Computed values

La2I3Cl3 (space group Cm) by DFT (r2SCAN) → calculated density 4.58 g/cm^3, energy relative to the most stable decomposition products 40 meV/atom, cohesive energy of the solid 4.19 eV/atom
orthorhombic Li2KP (space group Pmmn) by r2SCAN+rVV10 → calculated density 1.63 g/cm^3, energy relative to the most stable decomposition products -12 meV/atom, cohesive energy of the solid 2.59 eV/atom